Computed values

* a-HfO2/a-SiO2 capacitor with TiN(001) top and bottom electrodes and an extra 1.7 O atoms per nm², added O atom (bonded to 5 Ti at 2.08 to 2.24 Å; in the electrode's outer plane against the amorphous HfO2) at O on N's site (in the electrode's outer plane against the amorphous HfO2) in a stack: DFT (r2SCAN) (remark: one small model of the interface; the stack has a lower, rebuilt form) net atomic charge of O from Bader analysis of the ground state -1.39 e
* clean (101)-oriented anatase-type TiO2 surface, Co atom (bonded to 7 C) of intact adsorbed CoCp(CO)2, coverage 0.86 × 10¹⁴ cm⁻²: HSE06 ΔSCF on r²SCAN+rVV10 geometries (remark: its lab check passed, but had no case like this; its calibration, in a metal, may not carry over; less sure for a transition metal in a compound) Co 2p3/2 binding energy (referenced to the vacuum level of the adsorbate-free surface, calibrated to one measured line) 786.34 eV
* rhombohedral perovskite lanthanum aluminate, vacancy–fluorine complex (V_{La}–F_{O}), charge -2, atom: F with 2 Al at 1.98 Å and 3 La at 2.70 to 2.93 Å, part of the defect: DFT (r2SCAN) ground-state q_Bader(F) -0.90 e
* gas-phase reaction TaF4(NMe2) → TaHF4 + MeN=CH2: transition-state theory on ωB97M-V//PBE0-D3(BJ) (remark: not checked against measurements; the saddle lies below the separated products) log10 of the high-pressure-limit rate constant in s⁻¹ at 400 °C -1.1
* Si(100)-(2×1), with one H on each dimer atom, C atom (in C8H18N2Ni; bonded to 3 H and C; C-C 1.50 Å) of the adsorbed product of the step Si-H* + Ni(iPr-amd)2 → Si-Ni(iPr-amd)* + HiPr-amd (iPr-amd = N,N'-diisopropylacetamidinato), coverage 0.85 per nm²: r²SCAN ΔSCF on r²SCAN+rVV10 geometries (remark: not checked against measurements; the product may have lower forms) C 1s BE shift from C with 4 bonded H neighbors in CH4 vapor -0.35 eV, initial-state contribution to the carbon 1s chemical shift from carbon with 4 bonded hydrogen neighbours in CH4 vapour 1.70 eV, screening term in ΔEB(C 1s) relative to C bound to 4 H in CH4(g) -2.05 eV
* Zn on Si's site near the interface of amorphous SiO2 on amorphous InGaZnO4, 5.7 Å into the amorphous SiO2 from interface 2, at a site bonded to 4 O: hybrid DFT (HSE06) (remark: one site in one model; this method missed its lab check) Fermi-contact term A_iso for O-17, atom of highest spin density, q = -1 -82.9 MHz
* bare cubic TaN(100), distorted, surface Ta atom (bonded to 5 N, and to Cl of the adsorbate; 0.6 Å below the adsorbate-free surface's top heavy atom; one of 3 alike) beside intact adsorbed SiCl4, coverage 0.65 per nm²: r²SCAN ΔSCF on r²SCAN+rVV10 geometries (remark: its lab check passed, but had no case like this; the thin slab distorts; the surface is metastable, as it has a lower form; partly dissociated, with a bond stretched by over 18%; the slab is probably too thin, so it may be 0.4 eV off; at best metastable, as a reacted form is lower) EB(Ta 4f7/2) − EB(substrate Ta 4f7/2) -0.12 eV, initial-state contribution to the Ta 4f7/2 core-level shift relative to the substrate peak -0.23 eV, final-state component of the Ta 4f7/2 CLS (referenced to the substrate line) 0.11 eV
* Mn_6/NiAl(110) (clean surface), most favorable adsorption geometry found, cluster unreacted with the surface: RPBE (remark: the same calculation in r2SCAN+rVV10 missed its lab check) island binding energy per atom with respect to well-separated adatoms (> 0 if bound) 0.24 eV, E_detach (one atom to an isolated adatom) 0.29 eV, E_bind per atom, free-atom reference (positive = stable) 2.56 eV, dissociation energy into adsorbed 4-atom and 2-atom clusters 0.81 eV, dissociation energy into adsorbed 3-atom and 3-atom clusters 0.82 eV
* gas-phase dissociation Co(NH2)(iPr-amd)⁺ → Co(iPr-amd)⁺ + NH2, iPr-amd: N,N'-diisopropylacetamidinato: ωB97M-V//ωB97X-D3(BJ) (remark: not checked against measurements; a ground state's spin is unsure) dissociation energy (T = 0 K) 2.33 eV
* indium phosphide (InP), indium-on-phosphorus antisite defect, charge +3, spin 1/2, about Cs symmetry, nucleus: P with 4 In at 2.56 to 2.60 Å, 3.31 Å from the atom with the most spin, mean of 2 alike: DD-PBE0 on HSE06 geometries (remark: this charge is never the stable one) ∫(ρ↑ − ρ↓) dV over the atom's Voronoi cell 0.075 electrons
* C (space group Fd-3m), Al on C's site next to interstitial H, net spin 0 μB at charge 0 and 1 μB at charge -1: DD-r²SCAN (remark: the pair isn't bound at some charges; from an extrapolated curve; such values missed their lab check) structural relaxation energy of the q = -1 state from the atomic positions of the q = 0 state 2.96 eV
* monoclinic zirconia, manganese dopant on a zirconium site, charge +2, spin 1/2, about C1 symmetry, nucleus: O with 1 Mn at 2.00 Å and 2 Zr at 2.33 to 2.50 Å, 2.0 Å from the atom with the most spin: hybrid DFT (HSE06) (remark: the ground state is unsure; may be spin-contaminated) a_iso(¹⁷O) 59.3 MHz, anisotropic ¹⁷O hyperfine coupling constant b (A∥ = a + 2b) 127 MHz, oxygen-17 quadrupole coupling constant (QCC) -13.7 MHz, quadrupolar asymmetry parameter ηQ 0.44, ∫(ρ↑ − ρ↓) dV over the atom's Voronoi cell -0.940 electrons, s-orbital spin population in the atom's PAW sphere -0.015 electrons